Au₃Ni₄ (C2/m) by LDA => density of states within about 0.2 eV of the Fermi energy 1.606 states/eV per atom, spin polarization around the Fermi energy -69.52 %, maximum site-projected spin moment 0.446 Bohr magnetons
BaIrIn₂ (Cmcm), +1% biaxial strain in the (001) plane by MS-B86bl => density of states within about 0.2 eV of the Fermi energy 0.512 states/eV per atom
C₂₀H₁₈ (C2) by PET-MAD-S 1.6+D3(BJ) (machine-learned potential) => min. optical phonon freq. at Γ (imag. as negative) 49.21 cm-1
Pd₄In₃Sn₃ (P2/m) by HSE06 (remark: doubtful: it includes the strain energy of another functional's geometry) => total-energy difference E − E(ordered P2/c) -1.780 meV atom⁻¹
Ga₄As₃Bi (P4̄3m) by GFN1-xTB (tight binding) => volume 27.3 Å³ per atom
AcMnTeO6 (P312) by r2SCAN => spin polarization around the Fermi energy 99.99 %, maximum site-projected spin moment 3.757 Bohr magnetons
BaTiS3 (Pm-3m) by MACE-MPA-0 (machine-learned potential) => formation energy -1.61 eV/atom
Lu₆Se₅ (C2/m), on the lattice of Sc6Se5 by PET-MAD-S 1.6 (machine-learned potential) => K_0 119 GPa